Computed values

crystal & space group & case & theory & remark & change in nitrogen 1s binding energy from its perfect-crystal value [eV] & initial-state N 1s binding-energy shift with respect to the pristine crystal [eV] & final-state term of the N 1s CLS (referenced to the defect-free bulk) [eV] \\
\hline
wurtzite AlN & P63mc & Hf on Al's site next to a vacancy of N, charge -2, atom: N with 3 Al at 1.85 to 1.89 Å and 1 Hf at 2.18 Å, 2.2 Å from the defect & r2SCAN ΔSCF & such values missed their lab check & -1.31 & -1.04 & -0.27 \\
wurtzite GaN & P63mc & Cd on Ga's site next to Sc on Ga's site, charge -1, atom: N with 2 Ga at 1.88 to 1.89 Å, 1 Sc at 2.01 Å and 1 Cd at 2.18 Å, 2.0 Å from the defect & r2SCAN ΔSCF & such values missed their lab check & -1.32 & -1.28 & -0.04 \\